When the (0001) surface of Li3Ti3V5Co8Si8 in R3m (no spin) is calculated with r2SCAN meta-GGA (remark: may be polar), the surface energy per unit area is 1.89 J/m². We ran r2SCAN meta-GGA on ordered Hf0.5Zr0.5Ni3 in P-6m2 and found that its shear modulus is 83.2 GPa and its Young's modulus E is 219 GPa. When Ge1 In4 S3 in I4/mmm is calculated with r2SCAN meta-GGA, the magnetic moment is 0.00 Bohr magnetons per atom. When Al replacing Si in Be1 N4 Si1 Sn1 Zn1 in Pc is calculated with r2SCAN, against HSE06's band edges, the acceptor CTL w.r.t. VBM is 0.68 eV and the energy separation between the deepest defect level and the nearest band edge is 0.68 eV. We ran r2SCAN meta-GGA on K2 Pd1 Se2 in Immm and found that its magnetic moment is 0.00 Bohr magnetons per atom. We ran r2SCAN+rVV10 on As1 Ca1 Rb1 in P4/nmm and found that its shear modulus is 12 GPa and its Young's modulus E is 31 GPa. When the (0001) surface of NiGaSn in R-3m (no spin) is calculated with DFT (PBEsol), the work function is 4.38 eV. When Ag1 Al4 Ga7 Ti4 in Immm is calculated with r2SCAN meta-GGA, the atomic volume is 15.3 A^3/atom. We ran r2SCAN meta-GGA on a (100)-oriented surface of F8 Ga4 H3 O4 Rb1 in P1 and found that its surface energy per unit area is 0.45 J/m². When La4 O16 P1 V3 in P1 is calculated with r2SCAN meta-GGA, the self-trapping energy E_ST of a hole is 0.83 eV and the self-trapped hole level depth is 2.10 eV. When Li2 Ni2 O12 S3 in C2/c is calculated with r2SCAN+U, the shear modulus is 38 GPa and the Young's modulus E is 98 GPa. When C1 O1 Sc2 in Fd-3m is calculated with r2SCAN meta-GGA, the enthalpy of formation is -2.11 eV atom⁻¹. When B2 Fe1 Ir5 Y2 in P4/mbm (elements: metals) is calculated with r2SCAN meta-GGA (remark: another defect is cheaper), the lowest E_f (antisite pair) is 1.89 eV. We ran HSE06 hybrid DFT on Ag2 Cd1 O4 Ti1 in P2/c and found that its enthalpy of formation is -1.49 eV atom⁻¹. We ran r2SCAN meta-GGA on a (010)-oriented surface of Cu1 N16 Na15 O16 Si16 in P1 and found that its surface energy per unit area is 0.48 J/m². We ran r2SCAN meta-GGA on a (001)-oriented surface of B10 Ni9 Pd2 in C2/m (slab: large) and found that its H adsorption energy (r2SCAN) is -0.30 eV, its S adsorption energy (r2SCAN) is -1.08 eV and its r²SCAN adsorption energy difference ΔE_H* − ΔE_S* is 0.77 eV. We ran r2SCAN meta-GGA on N3 Sc1 V3 Zr2 in P4/nmm and found that its magnetic moment is 0.00 Bohr magnetons per atom. We ran r2SCAN meta-GGA on Y2HfO5 in C2/c and found that its atomic volume is 13.6 A^3/atom. We ran r2SCAN+rVV10 on Au1 Pt2 Sb2 Te4 in P-3m1 and found that its calculated density is 10.02 g cm⁻³, its decomposition energy (negative if stable) is 60 meV per atom, its cohesive energy is 3.80 eV atom⁻¹ and its density of states at the Fermi level is 0.33 per eV per atom. We ran r2SCAN+rVV10 on the (100) surface of Zr2As in I4/mmm and found that its surface energy per unit area is 1.79 J/m². When NH4Mo5S10·2NH3 in Pm is calculated with r2SCAN+rVV10, the enthalpy of formation is -0.68 eV atom⁻¹. When Si1 Ta1 W1 in P-62m is calculated with r2SCAN meta-GGA, the calculated density is 14.25 g cm⁻³, the decomposition energy (negative if stable) is -29 meV per atom, the cohesive energy is 7.31 eV atom⁻¹ and the density of states at the Fermi level is 0.28 per eV per atom. We ran r2SCAN meta-GGA on In1 Ni6 Te2 in I4mm and found that its area-weighted mean surface energy from the Wulff construction is 0.67 J/m², its area fraction of the dominant facet family in the Wulff shape is 60 %, its particle flatness (Wulff model) is 3.3, its crystal elongation from the Wulff construction is 1, its Wadell sphericity of the Wulff polyhedron is 0.74 and its nanoparticle formation energy (size 5 nm) is -0.010 eV atom⁻¹. We ran the study of adsorption in HSE06 (starting from r2SCAN+rVV10's structures) on the (11-20) surface of Mg4CdTe5 in P3m1 and found that its HSE06 ΔE_ads(O) is 1.12 eV, its HSE06 ΔE_ads(S) is 0.46 eV and its E_ads(O) − E_ads(S) (HSE06) is 0.66 eV.